Calculated properties

Compound & Space group & System & Theory & Remark & Formation energy from the elements [eV atom⁻¹] \\
\hline
TiVO$_{4}$ & Cmmm & - & SCAN & doubtful: it includes the strain energy of another functional's geometry & -3.0 \\
Mn$_{3}$VAs$_{3}$ & C2/m & - & DFT-PBE & - & -0.2 \\
LiPdAl$_{2}$ & Fm$\bar{3}$m & - & DFT-PBE & - & -0.6 \\
Ni$_{2}$AuSn & P4$_{2}$/mmc & - & DFT-r2SCAN & - & 0.0 \\
ScBN$_{2}$ & P3m1 & - & r2SCAN+rVV10 & doubtful: it includes the strain energy of another functional's geometry & -0.7 \\
Sn$_{3}$Ge$_{2}$Si & Cm & - & DFT-r2SCAN & - & 0.1 \\
patrónite (VS$_{4}$) & - & - & MACE-MPA-0 (machine-learned potential) & doubtful: it includes the strain energy of another functional's geometry & -0.5 \\
Ba2PbSnF8 & P4mm & - & MS2 & doubtful: it includes the strain energy of another functional's geometry & -3.1 \\
ordered In$_{2}$S$_{0.5}$Se$_{2.5}$ & - & 2D slab & PET-OMat-S (machine-learned potential) & - & -0.5 \\
AlVTe$_{4}$ & - & 2D slab & DFT-PBEsol & - & -0.2 \\
SrAgSBr & P4/nmm & - & DFT-r2SCAN & - & -1.4 \\
Fe3Co2Pd5 & C2/m & - & SevenNet-l3i5 (machine-learned potential) & - & -0.1 \\
Hf$_{2}$PtCu & P4/mmm & - & SevenNet-l3i5 (machine-learned potential) & - & -0.6 \\
InGaS$_{3}$ & P6$_{3}$/mmc & - & DFT-r2SCAN & - & -0.6 \\
MgCdAsCl & P$\bar{6}$m2 & - & DFT-PBEsol & - & -0.7 \\
GeSSe & P3m1 & - & PBE+D3(BJ) & - & -0.3 \\